With r2SCAN (VASP), we obtain for oxygen adsorbed on a single atomic layer of palladium on gold (111) after a dose of 10 langmuir of O2 at 450 kelvin a differential O adsorption energy at the final coverage of -1.59 eV and an adsorption energy averaged over all adsorbed O atoms of -1.54 eV.
Calculations on O/Rh(111) (31.5 L O2 at 450 K) with r2SCAN (VASP) yield a differential O adsorption energy at the final coverage of -1.55 eV and an adsorption energy averaged over all adsorbed O atoms of -1.93 eV.
With r2SCAN (VASP), we obtain for oxygen adsorbed on a single atomic layer of platinum on ruthenium (0001) after a dose of 30 langmuir of O2 at 200 kelvin a differential O adsorption energy at the final coverage of -0.43 eV and an adsorption energy averaged over all adsorbed O atoms of -0.37 eV.
With r2SCAN (VASP), we obtain for O/Zr(0001) (147 L O2 at 400 K) a differential O adsorption energy at the final coverage of -5.04 eV and an adsorption energy averaged over all adsorbed O atoms of -5.95 eV.
Calculations on O/Ti(0001) (100 L O2 at 250 K) with r2SCAN (VASP) yield a differential O adsorption energy at the final coverage of -4.74 eV and an adsorption energy averaged over all adsorbed O atoms of -5.93 eV.
With the mean of r2SCAN and BEEF-vdW, we obtain for oxygen on a monolayer of Pd on Pt(111), after 1 L of O2 at 450 K (remark: a saddle wasn't confirmed) a differential O adsorption energy at the final coverage of -1.26 eV and an adsorption energy averaged over all adsorbed O atoms of -1.25 eV.